First-principles data

r²SCAN+rVV10 gives TlInS₂-III (P6₃/mmc) a m*_DOS,e of 0.49 m0, an electron effective mass in the lightest direction of 0.30 m0, a maximum directional electron effective mass of 0.31 m0, a vertical energy gap from the conduction band edge to the next band up of 1.33 eV, a hole density-of-states effective mass of 1.22 m0 and a smallest principal effective mass of holes of 0.16 m0.
r2SCAN meta-GGA predicts that cubic spinel Zn₂GeO₄ has a m*_DOS,e of 0.26 m0, an electron effective mass in the lightest direction of 0.27 m0, a maximum directional electron effective mass of 0.27 m0, a vertical energy gap from the conduction band edge to the next band up of 1.91 eV, a hole density-of-states effective mass of 5.10 m0 and a smallest principal effective mass of holes of 2.31 m0.
r²SCAN+rVV10 gives LaHgI₅ (Pm) a m*_DOS,e of 0.59 m0, an electron effective mass in the lightest direction of 0.30 m0, a maximum directional electron effective mass of 1.00 m0, a vertical energy gap from the conduction band edge to the next band up of 0.80 eV, a hole density-of-states effective mass of 1.54 m0 and a smallest principal effective mass of holes of 0.32 m0.
r2SCAN meta-GGA gives thortveitite-type Cd₂As₂O₇ a m*_DOS,e of 0.31 m0, an electron effective mass in the lightest direction of 0.30 m0, a maximum directional electron effective mass of 0.32 m0, a vertical energy gap from the conduction band edge to the next band up of 4.50 eV, a hole density-of-states effective mass of 2.78 m0 and a smallest principal effective mass of holes of 1.05 m0.
r²SCAN+D4 gives IBr (Cmcm) a m*_DOS,e of 2.75 m0, a minimum energy separation to the next conduction band for states near the CBM of 0.06 eV, an electron effective mass in the lightest direction of 0.97 m0, a maximum directional electron effective mass of 4.99 m0, a vertical energy gap from the conduction band edge to the next band up of 1.15 eV and a hole density-of-states effective mass of 3.62 m0.
r2SCAN meta-GGA gives YVO4 (I41/amd) a m*_DOS,e of 1.22 m0, an electron effective mass in the lightest direction of 1.02 m0, a maximum directional electron effective mass of 1.39 m0, a vertical energy gap from the conduction band edge to the next band up of 0.72 eV, a hole density-of-states effective mass of 5.99 m0 and a smallest principal effective mass of holes of 3.45 m0.
r2SCAN meta-GGA gives cristobalite-type BAsO₄ a m*_DOS,e of 0.66 m0, an electron effective mass in the lightest direction of 0.62 m0, a maximum directional electron effective mass of 0.71 m0, a vertical energy gap from the conduction band edge to the next band up of 3.04 eV, a hole density-of-states effective mass of 8.86 m0 and a smallest principal effective mass of holes of 2.53 m0.
r2SCAN meta-GGA gives rhombohedral double perovskite Ba₂BiTaO₆ a m*_DOS,e of 1.31 m0, an electron effective mass in the lightest direction of 0.53 m0, a maximum directional electron effective mass of 0.58 m0, a vertical energy gap from the conduction band edge to the next band up of 0.42 eV, a hole density-of-states effective mass of 0.72 m0 and a smallest principal effective mass of holes of 0.41 m0.
r²SCAN+rVV10 predicts that CuAuI₂ (I-42d) has a m*_DOS,e of 0.11 m0, an electron effective mass in the lightest direction of 0.12 m0, a maximum directional electron effective mass of 0.13 m0, a vertical energy gap from the conduction band edge to the next band up of 1.73 eV, a hole density-of-states effective mass of 1.32 m0 and a smallest principal effective mass of holes of 0.71 m0.
r2SCAN meta-GGA predicts that TlIn(BO₃)₂ (R-3) has a m*_DOS,e of 0.49 m0, an electron effective mass in the lightest direction of 0.40 m0, a maximum directional electron effective mass of 0.80 m0, a vertical energy gap from the conduction band edge to the next band up of 4.04 eV, a hole density-of-states effective mass of 5.20 m0 and a smallest principal effective mass of holes of 1.32 m0.
r²SCAN+rVV10 predicts that NaGe2HO (P-3m1) has a m*_DOS,e of 0.21 m0, an electron effective mass in the lightest direction of 0.07 m0, a maximum directional electron effective mass of 2.74 m0, a vertical energy gap from the conduction band edge to the next band up of 0.11 eV, a hole density-of-states effective mass of 1.48 m0 and a smallest principal effective mass of holes of 0.34 m0.
r²SCAN+D4 predicts that SeS₂ (P-3m1) has a m*_DOS,e of 0.20 m0, a minimum energy separation to the next conduction band for states near the CBM of 0.62 eV, an electron effective mass in the lightest direction of 0.13 m0, a maximum directional electron effective mass of 0.62 m0, a vertical energy gap from the conduction band edge to the next band up of 0.72 eV and a hole density-of-states effective mass of 4.57 m0.
r2SCAN meta-GGA gives Li₃BiO₄ (P4₂/mnm) a m*_DOS,e of 0.56 m0, an electron effective mass in the lightest direction of 0.52 m0, a maximum directional electron effective mass of 0.63 m0, a vertical energy gap from the conduction band edge to the next band up of 0.57 eV, a hole density-of-states effective mass of 11.21 m0 and a smallest principal effective mass of holes of 2.82 m0.
r²SCAN+D4 predicts that Li2BiSeBr3 (R3m) has a m*_DOS,e of 0.66 m0, a minimum energy separation to the next conduction band for states near the CBM of 1.18 eV, an electron effective mass in the lightest direction of 0.26 m0, a maximum directional electron effective mass of 16.4 m0, a vertical energy gap from the conduction band edge to the next band up of 1.28 eV and a hole density-of-states effective mass of 6.68 m0.
r²SCAN+rVV10 predicts that Sc₂CBr₂ (P-3m1) has a m*_DOS,e of 2.14 m0, an electron effective mass in the lightest direction of 0.44 m0, a maximum directional electron effective mass of 4.03 m0, a vertical energy gap from the conduction band edge to the next band up of 3.12 eV, a hole density-of-states effective mass of 2.40 m0 and a smallest principal effective mass of holes of 0.78 m0.
r²SCAN+rVV10 gives BPS₄ (I222) a m*_DOS,e of 1.81 m0, an electron effective mass in the lightest direction of 0.79 m0, a maximum directional electron effective mass of 2.75 m0, a vertical energy gap from the conduction band edge to the next band up of 1.53 eV, a hole density-of-states effective mass of 2.96 m0 and a smallest principal effective mass of holes of 0.93 m0.
r²SCAN+rVV10 gives InGa3AsP3 (Cm) a m*_DOS,e of 0.14 m0, an electron effective mass in the lightest direction of 0.12 m0, a maximum directional electron effective mass of 0.24 m0, a vertical energy gap from the conduction band edge to the next band up of 0.50 eV, a hole density-of-states effective mass of 0.58 m0 and a smallest principal effective mass of holes of 0.13 m0.
r²SCAN+rVV10 predicts that LiSrAs (P6₃/mmc) has a m*_DOS,e of 1.323 m0, an electron effective mass in the lightest direction of 0.35 m0, a maximum directional electron effective mass of 1.076 m0, a vertical energy gap from the conduction band edge to the next band up of 0.57 eV, a hole density-of-states effective mass of 0.85 m0 and a smallest principal effective mass of holes of 0.389 m0.
r²SCAN+rVV10 predicts that In2SeS (R3m) has a m*_DOS,e of 0.15 m0, an electron effective mass in the lightest direction of 0.12 m0, a maximum directional electron effective mass of 0.18 m0, a vertical energy gap from the conduction band edge to the next band up of 1.86 eV, a hole density-of-states effective mass of 0.83 m0 and a smallest principal effective mass of holes of 0.14 m0.
r²SCAN+rVV10 predicts that RbAg₂CuTe₂ (C2/m) has a m*_DOS,e of 0.17 m0, an electron effective mass in the lightest direction of 0.15 m0, a maximum directional electron effective mass of 0.24 m0, a vertical energy gap from the conduction band edge to the next band up of 0.90 eV, a hole density-of-states effective mass of 1.81 m0 and a smallest principal effective mass of holes of 0.17 m0.
r2SCAN meta-GGA predicts that Pb₂WO₅ (C2/c) has a m*_DOS,e of 1.77 m0, an electron effective mass in the lightest direction of 0.76 m0, a maximum directional electron effective mass of 2.21 m0, a vertical energy gap from the conduction band edge to the next band up of 0.28 eV, a hole density-of-states effective mass of 2.52 m0 and a smallest principal effective mass of holes of 1.04 m0.
r2SCAN meta-GGA predicts that rhombohedral LaAlO₃ (R-3c) has a m*_DOS,e of 1.19 m0, an electron effective mass in the lightest direction of 0.76 m0, a maximum directional electron effective mass of 0.78 m0, a vertical energy gap from the conduction band edge to the next band up of 0.00 eV, a hole density-of-states effective mass of 5.71 m0 and a smallest principal effective mass of holes of 1.63 m0.
r2SCAN meta-GGA gives ZrBrCl₄ (P-1) a m*_DOS,e of 4.03 m0, a lightest-direction me* (r2SCAN) of 0.74 m0, a maximum directional electron effective mass of 27.01 m0, a vertical energy gap from the conduction band edge to the next band up of 0.48 eV, a hole density-of-states effective mass of 15.67 m0 and a smallest principal effective mass of holes of 12.58 m0.
r2SCAN meta-GGA gives GaAlO₃ (R-3) a m*_DOS,e of 0.35 m0, an electron effective mass in the lightest direction of 0.34 m0, a maximum directional electron effective mass of 0.36 m0, a vertical energy gap from the conduction band edge to the next band up of 2.90 eV, a hole density-of-states effective mass of 7.10 m0 and a smallest principal effective mass of holes of 1.95 m0.
r²SCAN+D4 predicts that ScGeTe3 (R-3) has a m*_DOS,e of 3.33 m0, a minimum energy separation to the next conduction band for states near the CBM of 0.70 eV, an electron effective mass in the lightest direction of 0.53 m0, a vertical energy gap from the conduction band edge to the next band up of 0.79 eV, a hole density-of-states effective mass of 1.49 m0 and a minimum VB1–VB2 splitting over states near the VBM of 0.00 eV.
r²SCAN+rVV10 gives MgMnI₆ (R3) a m*_DOS,e of 2.67 m0, an electron effective mass in the lightest direction of 1.13 m0, a maximum directional electron effective mass of 1.71 m0, a vertical energy gap from the conduction band edge to the next band up of 0.31 eV, a hole density-of-states effective mass of 1.22 m0 and a smallest principal effective mass of holes of 0.72 m0.
r2SCAN meta-GGA gives Ag₂SeO₃ (Cm) a m*_DOS,e of 3.08 m0, an electron effective mass in the lightest direction of 1.46 m0, a maximum directional electron effective mass of 4.14 m0, a vertical energy gap from the conduction band edge to the next band up of 2.36 eV, a r²SCAN hole DOS mass mdh of 3.30 m0 and a smallest principal effective mass of holes of 1.18 m0.
r²SCAN+rVV10 gives Hg₂SiO₄ (Fddd) a m*_DOS,e of 0.47 m0, an electron effective mass in the lightest direction of 0.27 m0, a maximum directional electron effective mass of 0.75 m0, a vertical energy gap from the conduction band edge to the next band up of 2.74 eV, a hole density-of-states effective mass of 2.34 m0 and a smallest principal effective mass of holes of 1.10 m0.
r²SCAN+rVV10 predicts that Sr₄PbSn (P2₁/m) has a m*_DOS,e of 0.33 m0, an electron effective mass in the lightest direction of 0.12 m0, a maximum directional electron effective mass of 0.61 m0, a vertical energy gap from the conduction band edge to the next band up of 0.32 eV, a hole density-of-states effective mass of 0.73 m0 and a smallest principal effective mass of holes of 0.15 m0.
r²SCAN+rVV10 predicts that NiTeO4 (Cmmm) has a m*_DOS,e of 0.42 m0, an electron effective mass in the lightest direction of 0.37 m0, a maximum directional electron effective mass of 0.49 m0, a vertical energy gap from the conduction band edge to the next band up of 2.33 eV, a hole density-of-states effective mass of 3.26 m0 and a smallest principal effective mass of holes of 2.83 m0.
r2SCAN meta-GGA predicts that HgZnI₄ (Pban) has a m*_DOS,e of 0.26 m0, an electron effective mass in the lightest direction of 0.23 m0, a maximum directional electron effective mass of 0.35 m0, a vertical energy gap from the conduction band edge to the next band up of 0.66 eV, a hole density-of-states effective mass of 2.36 m0 and a smallest principal effective mass of holes of 1.00 m0.
r²SCAN+rVV10 gives CsLaCdTe₃ (Cmcm) a m*_DOS,e of 1.01 m0, an electron effective mass in the lightest direction of 0.36 m0, a maximum directional electron effective mass of 1.84 m0, a vertical energy gap from the conduction band edge to the next band up of 0.21 eV, a hole density-of-states effective mass of 1.07 m0 and a smallest principal effective mass of holes of 0.30 m0.